monoclinic La2UO6 [C2/m] by DFT (r2SCAN) -> density 7.92 g/cm³, atomisation energy per atom 7.05 eV per atom